* SnSiGe2 [R3m]: DFT-PBEsol cell volume per atom 25.0 Å³ per atom